Simulation summary

compound; functional; log10 of the threshold drift in mV; log10 of the gate leakage in A/cm²; log10 of the telegraph noise in µV
four-coordinate vacancy next to Al in the HfO2 layer of a HfO2 (3 nm)/SiO2 (1.6 nm) stack with an interface dipole of +0.4 V; r²SCAN (Freysoldt); -0.224; -4.54; 2.59